NiCoIr2O6 [P-1] / r2SCAN+U / formation energy -0.87 eV per atom
SnCu7 [Pmmn], ISPIN = 1 / DFT (r2SCAN) / formation energy 0.04 eV per atom
GaCu3Mn3Ge [Amm2] / DFT (r2SCAN) / formation energy -0.07 eV per atom
MgBeTe2 [Pna21] / DFT (r2SCAN) / formation energy -0.73 eV per atom
SnPd6Fe [Fm-3m] / DFT (r2SCAN) / formation energy -0.31 eV per atom
Ga4Co2Fe [R-3m] / DFT (r2SCAN) / formation energy -0.13 eV per atom
GaVTi [P6_3/mmc] / DFT-PBEsol / formation energy -0.35 eV per atom
Al2CoV [P4/mmm] / DFT (r2SCAN) / formation energy -0.39 eV per atom